Simulation summary

r²SCAN-D4/SMD//B3LYP-D4 with no outer waters gives the aqueous conversion of [Bi(H2PO4)(OH)(H2O)4]⁺ (pentagonal pyramidal, singlet, ligand bound by 1 phosphoryl O, protonated at phosphoryl O ×2) to [Bi(H2PO4)(OH)(H2O)3]⁺ (square pyramidal, singlet, ligand bound by 1 phosphoryl O, protonated at phosphoryl O ×2) (balanced by liquid water; ligand, in any protonation state: phosphate) (remark: not checked against measurements) a standard-state Gibbs free energy change (25 °C) of 1.0 kJ mol⁻¹.
LC-ωPBE-D3(BJ)/SMD//B3LYP-D4 with no outer waters gives the aqueous conversion of [VOCl(OH)(H2O)3]⁺ (distorted octahedral, singlet) to [VOCl(OH)(H2O)2]⁺ (square pyramidal, singlet) (atom balance closed with H2O(liq)) (remark: not checked against measurements) a standard-state Gibbs free energy change (25 °C) of 14.9 kJ mol⁻¹.
ωB97M-V/SMD//B3LYP-D4 with no outer waters gives the aqueous conversion of [Ca(OH)2(H2O)6] (distorted dodecahedral, singlet) to [Ca(OH)2(H2O)5] (capped trigonal prismatic, singlet) (atom balance closed with H2O(liq)) (remark: not checked against measurements) a standard-state Gibbs free energy change (25 °C) of -1.9 kJ mol⁻¹.
LC-ωPBE-D3(BJ)/SMD//B3LYP-D4 with no outer waters predicts that the aqueous conversion of [VO(O2)(OH)(H2O)3] (distorted pentagonal bipyramidal, singlet, ligand bound by 2 O) to [VO(HO2)(OH)2] (tetrahedral, singlet, ligand bound by 1 O, protonated at O) (balanced by liquid water; ligand, in any protonation state: peroxide) (remark: not checked against measurements) has a standard-state Gibbs free energy change (25 °C) of -33.6 kJ mol⁻¹.
ωB97M-V/SMD//B3LYP-D4 with 12 explicit outer waters and a learned potential's vibrations predicts that the aqueous conversion of [TeCl3(OH)(H2O)] (square pyramidal, singlet) to [TeCl3(OH)(H2O)2] (octahedral, singlet) (atom balance closed with H2O(liq)) (remark: not checked against measurements; unsure by about 10 kJ/mol) has a standard-state Gibbs free energy change (25 °C) of 6.0 kJ mol⁻¹.
r²SCAN-D4/SMD//B3LYP-D4 with no outer waters gives the aqueous conversion of [Sn(CH3N5)(OH)(H2O)2]⁺ (distorted seesaw, singlet, ligand bound by 1 ring N, protonated at ring N) to [Sn(CH2N5)(H2O)4]⁺ (square pyramidal, singlet, ligand bound by 1 ring N) (balanced by liquid water; ligand, in any protonation state: 5-aminotetrazolate) (remark: not checked against measurements) a standard-state Gibbs free energy change (25 °C) of 33.2 kJ mol⁻¹.
LC-ωPBE-D3(BJ)/SMD//B3LYP-D4 with no outer waters gives the aqueous conversion of [Bi(C2H3O2)(H2O)6]²⁺ (dodecahedral, singlet, ligand bound by 2 carboxyl O) to [Bi(C2H3O2)(H2O)7]²⁺ (square antiprismatic, singlet, ligand bound by 1 carboxyl O) (balanced by liquid water; ligand, in any protonation state: acetate) (remark: not checked against measurements) a standard-state Gibbs free energy change (25 °C) of 20.2 kJ mol⁻¹.
ωB97M-V/SMD//B3LYP-D4 with no outer waters gives the aqueous conversion of [ZrCl2(OH)3(H2O)]⁻ (octahedral, singlet) to [ZrCl2(OH)3(H2O)2]⁻ (pentagonal bipyramidal, singlet) (atom balance closed with H2O(liq)) (remark: not checked against measurements) a standard-state Gibbs free energy change (25 °C) of 31.7 kJ mol⁻¹.
LC-ωPBE-D3(BJ)/SMD//B3LYP-D4 with no outer waters predicts that the aqueous conversion of [VO(C2O4)(OH)(H2O)2] (distorted octahedral, singlet, ligand bound by 2 carboxyl O) to [VO2(C2HO4)(H2O)2] (octahedral, singlet, ligand bound by 2 carboxyl O, protonated at carboxyl O) (balanced by liquid water; ligand, in any protonation state: oxalate) (remark: not checked against measurements) has a standard-state Gibbs free energy change (25 °C) of 8.3 kJ mol⁻¹.
PBE0-D3(BJ)/SMD//B3LYP-D4 with no outer waters gives the aqueous conversion of [Ag(NH2OH)(H2O)3]⁺ (roughly seesaw, singlet, ligand bound by 1 amine N, protonated at O on N) to [Ag(NH2OH)(H2O)]⁺ (linear, singlet, ligand bound by 1 amine N, protonated at O on N) (balanced by liquid water; ligand, in any protonation state: hydroxylamine) (remark: not checked against measurements) a standard-state Gibbs free energy change (25 °C) of -6.1 kJ mol⁻¹.
PBE0-D3(BJ)/SMD//B3LYP-D4 with no outer waters gives the aqueous conversion of [Cu(CHO2)(H2O)2] (distorted T-shaped, singlet, ligand bound by 1 carboxyl O) to [Cu(CHO2)(H2O)] (linear, singlet, ligand bound by 1 carboxyl O) (balanced by liquid water; ligand, in any protonation state: formate) (remark: not checked against measurements) a standard-state Gibbs free energy change (25 °C) of -7.3 kJ mol⁻¹.
ωB97M-V/SMD//B3LYP-D4 with no outer waters predicts that the aqueous conversion of [Ag(SO4)(H2O)3]⁻ (distorted tetrahedral, singlet, ligand bound by 1 sulfuryl O) to [Ag(SO4)(H2O)]⁻ (linear, singlet, ligand bound by 1 sulfuryl O) (balanced by liquid water; ligand, in any protonation state: sulfate) (remark: not checked against measurements; a structure keeps a stray imaginary mode) has a standard-state Gibbs free energy change (25 °C) of -0.5 kJ mol⁻¹.
LC-ωPBE-D3(BJ)/SMD//B3LYP-D4 with no outer waters gives the aqueous conversion of [Ni(C2H3O2)(OH)(H2O)4] (octahedral, triplet, ligand bound by 1 carboxyl O) to [Ni(C2H3O2)(OH)(H2O)3] (square pyramidal, triplet, ligand bound by 1 carboxyl O) (balanced by liquid water; ligand, in any protonation state: acetate) (remark: not checked against measurements) a standard-state Gibbs free energy change (25 °C) of 4.6 kJ mol⁻¹.
ωB97M-V/SMD//B3LYP-D4 with no outer waters gives the aqueous conversion of [Ti(OH)4(H2O)2] (distorted octahedral, singlet) to [Ti(OH)4] (tetrahedral, singlet) (balanced by liquid water) (remark: not checked against measurements) a standard-state Gibbs free energy change (25 °C) of -23.2 kJ mol⁻¹.
PBE0-D3(BJ)/SMD//B3LYP-D4 with no outer waters predicts that the aqueous conversion of [Fe(C6H6O7)(H2O)4]⁺ (octahedral, sextet, ligand bound by 1 alcohol O and 1 carboxyl O, protonated at carboxyl O ×2) to [Fe(C6H6O7)(H2O)3]⁺ (octahedral, sextet, ligand bound by 1 alcohol O and 2 carboxyl O, protonated at carboxyl O ×2) (balanced by liquid water; ligand, in any protonation state: citrate) (remark: not checked against measurements) has a standard-state Gibbs free energy change (25 °C) of -1.1 kJ mol⁻¹.
ωB97M-V/SMD//B3LYP-D4 with no outer waters gives the aqueous conversion of [Hg(C6H5N3)(OH)(H2O)2]⁺ (distorted seesaw, singlet, ligand bound by 1 ring N, protonated at ring N) to [Hg(C6H5N3)(OH)(H2O)]⁺ (T-shaped, singlet, ligand bound by 1 ring N, protonated at ring N) (balanced by liquid water; ligand, in any protonation state: benzotriazole) (remark: not checked against measurements) a standard-state Gibbs free energy change (25 °C) of -3.8 kJ mol⁻¹.